Calculated properties

low-density SiO2 glass, one CO molecule, at one cell's bottleneck, in a ring of 9 Si and 9 O atoms, centred 2.88 Å from the nearest atom of the undisturbed glass, closest contact C to O 2.85 Å by rev-vdW-DF2 on r2SCAN+rVV10 geometries (remark: not checked against measurements; the glass is a bond-switching model) -> activation energy for permeation, from the gas phase to the top of the easiest path through the glass -0.06 eV, migration barrier from the lowest-energy site to the highest saddle point on the most favorable path through the glass 0.22 eV
organosilicate glass (SiCOH) with two methyl groups to three Si (modelled as Si27C18O45H54), one N2 molecule, at one cell's bottleneck, centred 1.9 Å from the nearest atom of the undisturbed glass, closest contact N to H 2.29 Å by r2SCAN+rVV10 (remark: not checked against measurements; the glass is a bond-switching model) -> activation energy for permeation, from the gas phase to the top of the easiest path through the glass 0.53 eV, migration barrier from the lowest-energy site to the highest saddle point on the most favorable path through the glass 0.71 eV, zero-point energy correction to the permeation barrier 0.04 eV